{"formula": "orthorhombic magnesium tin nitride", "xc": "r2SCAN", "remark": "doubtful: two programs disagree under PBEsol", "E_form [eV atom⁻¹]": -0.50}
{"formula": "SrPbP", "sg": "P4/nmm", "xc": "LDA", "remark": "doubtful: it includes the strain energy of another functional's geometry", "E_form [eV atom⁻¹]": -0.70}
{"formula": "CaAl2O4", "sg": "Cmcm", "experiment": "CaAl2O4 (monoclinic, P21/c): formation enthalpy -2323 kJ/mol", "xc": "r2SCAN", "E_form [eV atom⁻¹]": -3.24}
{"formula": "Mn2InC2", "sg": "Cmmm", "xc": "PBEsol", "remark": "not the ground state", "E_form [eV atom⁻¹]": 0.59}